Relaxed structures from a DFT study of Zn at the Σ27 (115)[1-10] symmetric tilt grain boundary in fcc Cu

They can include metastable forms and reference structures, such as a clean host or a free molecule. Learned potentials proposed many of the starting structures, and made any amorphous part.

A bicrystal and its third vector (Cu215Zn), relaxed in r2SCAN:
216
Lattice="7.5851 0 0 0 13.1378 0.0019 0 0.0036 25.0139" pbc="T T T"
Cu 2.517 7.57 0.286
Cu 5.045 7.571 0.286
Cu 7.573 7.57 0.286
Cu 1.252 2.955 0.719
Cu 3.781 2.956 0.719
Cu 6.309 2.955 0.719
Cu 1.253 5.508 1.008
Cu 3.781 5.509 1.008
Cu 6.309 5.508 1.008
Cu 2.516 10.71 0.961
Cu 5.045 10.71 0.961
Cu 7.573 10.71 0.961
Cu 1.252 12.791 1.394
Cu 3.78 12.791 1.394
Cu 6.309 12.791 1.394
Cu 1.253 8.719 2.047
Cu 3.781 8.719 2.047
Cu 6.31 8.719 2.047
Cu 2.516 1.594 2.288
Cu 5.045 1.594 2.288
Cu 7.573 1.594 2.288
Cu 2.517 4.096 2.638
Cu 5.045 4.096 2.638
Cu 7.574 4.095 2.639
Cu 2.517 6.681 3.013
Cu 5.046 6.681 3.013
Cu 7.574 6.681 3.013
Cu 1.253 10.975 3.093
Cu 3.781 10.975 3.092
Cu 6.31 10.975 3.093
Cu 1.253 0.133 3.82
Cu 3.781 0.133 3.819
Cu 6.31 0.133 3.82
Cu 1.253 2.545 4.239
Cu 3.781 2.545 4.238
Cu 6.31 2.545 4.239
Cu 2.518 9.145 4.187
Cu 5.046 9.146 4.187
Cu 7.574 9.144 4.186
Cu 1.253 4.98 4.613
Cu 3.782 4.981 4.611
Cu 6.31 4.98 4.613
Cu 2.519 11.625 5.169
Cu 5.044 11.625 5.169
Cu 7.574 11.625 5.17
Cu 1.254 7.339 5.251
Cu 3.782 7.339 5.252
Cu 6.31 7.339 5.251
Cu 2.519 0.903 5.819
Cu 5.045 0.903 5.819
Cu 7.574 0.903 5.82
Cu 2.519 3.288 6.247
Cu 5.045 3.288 6.247
Cu 7.575 3.287 6.249
Cu 1.254 9.86 6.26
Cu 3.782 9.861 6.262
Cu 6.31 9.86 6.26
Cu 2.518 5.673 6.68
Cu 5.047 5.673 6.68
Cu 7.575 5.673 6.68
Cu 1.259 12.369 7.247
Cu 6.305 12.369 7.247
Cu 2.519 8.088 7.338
Cu 5.047 8.087 7.338
Cu 7.575 8.086 7.337
Cu 3.782 12.372 7.258
Cu 1.26 1.6 7.884
Cu 3.783 1.592 7.891
Cu 6.305 1.6 7.884
Cu 1.255 4.032 8.257
Cu 3.783 4.029 8.257
Cu 6.312 4.032 8.257
Cu 2.519 10.569 8.34
Cu 5.046 10.569 8.34
Cu 7.575 10.56 8.335
Cu 1.255 6.44 8.682
Cu 3.783 6.44 8.683
Cu 6.311 6.44 8.682
Cu 1.256 8.727 9.422
Cu 3.783 8.731 9.423
Cu 6.311 8.727 9.422
Cu 2.53 13.025 9.512
Cu 5.036 13.025 9.512
Zn 7.576 13.027 9.517
Cu 2.52 2.483 9.864
Cu 5.046 2.483 9.864
Cu 7.576 2.495 9.867
Cu 2.52 4.977 10.21
Cu 5.047 4.977 10.21
Cu 7.576 4.982 10.211
Cu 1.261 10.964 10.496
Cu 3.784 10.975 10.49
Cu 6.306 10.964 10.496
Cu 1.257 6.906 11.117
Cu 3.784 6.906 11.116
Cu 6.311 6.906 11.117
Cu 1.262 1.101 11.527
Cu 3.784 1.09 11.513
Cu 6.305 1.101 11.527
Cu 2.521 8.977 11.564
Cu 5.047 8.977 11.564
Cu 7.576 8.978 11.562
Cu 1.256 3.634 11.79
Cu 3.784 3.628 11.787
Cu 6.312 3.634 11.79
Cu 2.52 12.166 12.229
Cu 5.047 12.166 12.229
Cu 7.576 12.165 12.235
Cu 2.52 5.576 12.802
Cu 5.047 5.576 12.802
Cu 7.576 5.579 12.802
Cu 1.256 10.2 13.222
Cu 3.784 10.2 13.223
Cu 6.312 10.2 13.222
Cu 2.52 2.458 13.484
Cu 5.047 2.458 13.484
Cu 7.576 2.455 13.481
Cu 1.255 7.641 13.522
Cu 3.783 7.64 13.522
Cu 6.311 7.641 13.522
Cu 1.256 0.371 13.913
Cu 3.784 0.373 13.91
Cu 6.312 0.371 13.913
Cu 1.255 4.442 14.569
Cu 3.783 4.443 14.571
Cu 6.312 4.442 14.569
Cu 2.52 11.562 14.796
Cu 5.047 11.562 14.796
Cu 7.576 11.561 14.797
Cu 2.519 9.063 15.146
Cu 5.047 9.063 15.146
Cu 7.576 9.063 15.146
Cu 2.518 6.479 15.529
Cu 5.047 6.479 15.529
Cu 7.575 6.479 15.529
Cu 1.255 2.183 15.614
Cu 3.783 2.182 15.615
Cu 6.312 2.183 15.614
Cu 1.255 13.021 16.334
Cu 3.783 13.021 16.334
Cu 6.311 13.021 16.334
Cu 2.518 4.012 16.705
Cu 5.047 4.012 16.705
Cu 7.575 4.012 16.704
Cu 1.255 10.613 16.75
Cu 3.783 10.613 16.751
Cu 6.311 10.613 16.75
Cu 1.254 8.18 17.123
Cu 3.782 8.18 17.123
Cu 6.311 8.18 17.123
Cu 2.518 1.526 17.689
Cu 5.047 1.526 17.689
Cu 7.575 1.526 17.689
Cu 1.254 5.822 17.761
Cu 3.782 5.822 17.761
Cu 6.31 5.822 17.761
Cu 2.518 12.252 18.336
Cu 5.047 12.252 18.336
Cu 7.575 12.251 18.336
Cu 1.253 3.295 18.772
Cu 3.782 3.295 18.772
Cu 6.311 3.295 18.772
Cu 2.518 9.869 18.762
Cu 5.046 9.869 18.762
Cu 7.575 9.869 18.761
Cu 2.517 7.486 19.192
Cu 5.046 7.486 19.192
Cu 7.574 7.485 19.192
Cu 1.254 0.778 19.772
Cu 3.782 0.778 19.772
Cu 6.311 0.778 19.772
Cu 2.517 5.07 19.842
Cu 5.046 5.07 19.842
Cu 7.574 5.07 19.843
Cu 1.253 11.559 20.404
Cu 3.782 11.559 20.404
Cu 6.31 11.559 20.404
Cu 2.517 2.583 20.841
Cu 5.046 2.583 20.841
Cu 7.574 2.583 20.841
Cu 1.253 9.125 20.771
Cu 3.781 9.124 20.772
Cu 6.31 9.125 20.771
Cu 1.253 6.713 21.192
Cu 3.781 6.713 21.192
Cu 6.309 6.714 21.192
Cu 1.253 4.419 21.922
Cu 3.781 4.419 21.922
Cu 6.309 4.419 21.922
Cu 2.517 0.124 22.009
Cu 5.046 0.124 22.009
Cu 7.574 0.123 22.01
Cu 2.517 10.673 22.375
Cu 5.045 10.673 22.375
Cu 7.574 10.673 22.375
Cu 2.516 8.174 22.723
Cu 5.045 8.174 22.723
Cu 7.573 8.174 22.723
Cu 1.252 2.165 22.979
Cu 3.781 2.165 22.979
Cu 6.309 2.165 22.979
Cu 1.252 6.237 23.62
Cu 3.781 6.237 23.62
Cu 6.309 6.237 23.62
Cu 1.252 12.081 24.008
Cu 3.781 12.081 24.008
Cu 6.309 12.081 24.008
Cu 2.516 4.158 24.056
Cu 5.045 4.158 24.056
Cu 7.573 4.158 24.056
Cu 1.252 9.531 24.293
Cu 3.781 9.531 24.293
Cu 6.309 9.531 24.293
Cu 2.516 1.004 24.731
Cu 5.045 1.004 24.731
Cu 7.573 1.004 24.731

A bicrystal and its third vector (Cu71Zn), relaxed in r2SCAN:
72
Lattice="2.5284 0 0.0001 0 13.1378 0.0053 0.0005 0.0101 25.034" pbc="T T T"
Cu 2.526 7.576 0.273
Cu 1.262 2.962 0.718
Cu 1.262 5.516 1.005
Cu 2.526 10.707 0.953
Cu 1.262 12.789 1.388
Cu 1.262 8.713 2.042
Cu 2.526 1.595 2.283
Cu 2.526 4.098 2.636
Cu 2.526 6.681 3.021
Cu 1.263 10.972 3.082
Cu 1.263 0.13 3.81
Cu 1.262 2.544 4.231
Cu 2.527 9.143 4.182
Cu 1.262 4.981 4.612
Cu 2.527 11.616 5.155
Cu 1.263 7.343 5.258
Cu 2.527 0.897 5.806
Cu 2.526 3.285 6.239
Cu 1.263 9.857 6.263
Cu 2.527 5.672 6.679
Cu 1.263 12.353 7.231
Cu 2.527 8.085 7.348
Cu 1.263 1.595 7.869
Cu 1.262 4.026 8.248
Cu 2.527 10.547 8.352
Cu 1.263 6.431 8.684
Cu 1.263 8.71 9.442
Zn 2.527 13.012 9.526
Cu 2.527 2.489 9.861
Cu 2.527 4.967 10.205
Cu 1.263 10.935 10.534
Cu 1.263 6.881 11.126
Cu 1.263 1.117 11.551
Cu 2.527 8.943 11.59
Cu 1.263 3.63 11.789
Cu 2.528 12.174 12.259
Cu 2.527 5.561 12.814
Cu 1.263 10.197 13.23
Cu 2.527 2.485 13.506
Cu 1.263 7.625 13.544
Cu 1.264 0.391 13.935
Cu 1.263 4.465 14.603
Cu 2.527 11.568 14.804
Cu 2.527 9.07 15.158
Cu 1.263 2.196 15.634
Cu 2.527 6.494 15.562
Cu 1.263 13.03 16.346
Cu 2.527 4.021 16.733
Cu 1.263 10.623 16.761
Cu 1.263 8.195 17.141
Cu 2.527 1.534 17.703
Cu 1.263 5.834 17.783
Cu 2.527 12.262 18.347
Cu 1.263 3.301 18.794
Cu 2.527 9.882 18.775
Cu 2.527 7.498 19.209
Cu 1.263 0.789 19.784
Cu 2.527 5.08 19.86
Cu 1.263 11.571 20.415
Cu 1.263 9.137 20.783
Cu 2.527 2.592 20.861
Cu 1.263 6.726 21.206
Cu 1.263 4.431 21.938
Cu 2.527 0.136 22.016
Cu 2.527 10.687 22.385
Cu 2.527 8.189 22.734
Cu 1.263 2.175 22.997
Cu 1.263 6.25 23.632
Cu 1.263 12.099 24.017
Cu 2.527 4.172 24.072
Cu 1.263 9.55 24.301
Cu 2.527 1.022 24.753
